Sc5Rh4Zn [P4/mmm] by r2SCAN → shear elastic modulus 61.0 GPa, elastic modulus 158 GPa, Poisson ratio 0.30, crystal density 6.89 g cm⁻³, incompressibility K 130 GPa, universal anisotropy index A^U 0.02